First-principles data

[r2SCAN+rVV10] Pb₂GeI₆ (space group No. 166): harmonic average of the effective mass of holes over crystal directions = 1.312 m_e, isotropic shear modulus μ (Hill approximation) = 8.01 GPa, aggregate Young's modulus Y (VRH) = 20.46 GPa, νH = 0.278
[r2SCAN+D3(BJ)] C6H8O4 (space group P1), at 4 GPa (remark: doubtful: the cell's symmetry or starting geometry may have kept it from a lower structure): harmonic average of the effective mass of holes over crystal directions = 4.312 m_e
[LDA] CdZn4Se3Te2 (space group Cm), -0.8% biaxial strain in the (001) plane (remark: doubtful): harmonic average of the effective mass of holes over crystal directions = 0.153 m_e
[r2SCAN] ScZrTaO6 (space group P42nm): harmonic average of the effective mass of holes over crystal directions = 2.029 m_e
[rev-vdW-DF2] Li2ZrBr6 (space group P-31m): harmonic average of the effective mass of holes over crystal directions = 0.914 m_e, isotropic shear modulus μ (Hill approximation) = 9.72 GPa, aggregate Young's modulus Y (VRH) = 24.28 GPa, elastic stiffness constant C11 = 41.81 GPa, elastic stiffness constant C12 = 11.55 GPa
[PBEsol] YDS (Y₂Si₂O₇) (space group No. 227), uniaxial strain ∥ [110]: +1% (remark: doubtful): harmonic average of the effective mass of holes over crystal directions = 1.464 m_e
[optB86b-vdW] C₈H₆O₄S₂W (space group No. 2), at 2 GPa: harmonic average of the effective mass of holes over crystal directions = 3.368 m_e
[MGGAC] Rb₂PdH₆ (space group No. 225), (001) in-plane biaxial strain of +0.5% (remark: doubtful): harmonic average of the effective mass of holes over crystal directions = 4.493 m_e
[PBEsol] Al₂SSe₂ (space group No. 109): harmonic average of the effective mass of holes over crystal directions = 0.479 m_e
[BEEF-vdW] Ba₂Ni₃O₈ (space group No. 12) (remark: doubtful): harmonic average of the effective mass of holes over crystal directions = 4.562 m_e
[LDA] KBaAs (space group No. 216), cell parameters taken from KBaSb (remark: doubtful): harmonic average of the effective mass of holes over crystal directions = 1.226 m_e
[SCAN] MgMnF₆ (space group No. 149) (remark: doubtful): harmonic average of the effective mass of holes over crystal directions = 3.353 m_e
[PBEsol] BeCdHgSe₃ (space group No. 156) (remark: doubtful: the gap is so narrow that the bands may be inverted): harmonic average of the effective mass of holes over crystal directions = 0.103 m_e
[r2SCAN+D3(BJ)] HfNAt (space group No. 59): harmonic average of the effective mass of holes over crystal directions = 0.291 m_e, isotropic shear modulus μ (Hill approximation) = 29.71 GPa, aggregate Young's modulus Y (VRH) = 72.84 GPa, νH = 0.226
[r2SCAN] Au2CdGeS3Se (space group Cm) (remark: doubtful: two programs disagree under PBEsol): harmonic average of the effective mass of holes over crystal directions = 0.454 m_e
[PBEsol] Bi₂Si₃O₉ (space group No. 176), uniaxial strain ∥ [11̄00]: -2.4%: harmonic average of the effective mass of holes over crystal directions = 1.907 m_e, E_strain = 3.265 meV per atom, stress along the uniaxial loading direction (positive for tension) = -2.938 GPa